Simulation summary

Formula & Space group & System & lab value & Method & Result \\
\hline
orthorhombic Zr$_2$HCl$_6$ & Amm2, No. 38 & - & - & DFT (r2SCAN) & ω$_p$,max/ω$_p$,mid (r2SCAN) 11.3 \\
trigonal TlGaS$_2$O$_8$ & P321, No. 150 & - & - & DFT (r2SCAN) & ρ 4.44 g/cm3; decomposition energy (negative if stable) 51 meV/atom; cohesive energy of the solid 4.32 eV/atom \\
hexagonal BeHfSi & P6$_3$/mmc, No. 194 & - & - & r2SCAN+rVV10 & V/N 13.9 Å3/atom \\
chalcopyrite silver thioaluminate & I-42d, No. 122 & - & - & DFT (r2SCAN) & optical dielectric constant 5.26; wavenumber of the lowest optical phonon at the Γ point 37 cm⁻¹; ω$_{max}$(Γ) with LO–TO splitting 492 cm⁻¹; mean polar phonon frequency 230 cm⁻¹ \\
orthorhombic HfLi$_2$Rb$_2$Se$_4$ & C222, No. 21 & temperature: 300 & - & Boltzmann equation in PET-MAD, on a structure that the potential relaxed and DFT didn't & mean LTC at 300 K (phonon Boltzmann equation, machine-learned force field) 0.48 W m⁻¹ K⁻¹; κ$_L$ along the highest-κ$_L$ direction (BTE, MLIP, 300 K) 0.60 W m⁻¹ K⁻¹; κ$_L$ along the lowest-κ direction at 300 K (MLIP, BTE) 0.33 W m⁻¹ K⁻¹; ratio of maximum to minimum directional lattice thermal conductivity at 300 K from the Boltzmann transport equation with a machine learning interatomic potential 1.80; average isotopically pure lattice thermal conductivity at 300 K (BTE, machine-learning potential) 0.50 W m⁻¹ K⁻¹; average fractional linewidth Γ/ω at T = 300 K from the phonon BTE with an ML potential 4.9 % \\
trigonal NbHg$_2$AgF$_6$ & P-31m, No. 162 & - & - & vdW-DF3-opt2 & magnetization M 0.00 μ_B/atom \\
cubic IrSrAs & P2$_1$3, No. 198 & - & - & hybrid DFT (HSE06) & calculated band-gap energy 0.00 eV \\
α-stannous selenide & Pnma, No. 62 & - & density 6.179 g/cm³ & optB86b-vdW & ρ 6.07 g/cm3; decomposition energy (negative if stable) -90 meV/atom \\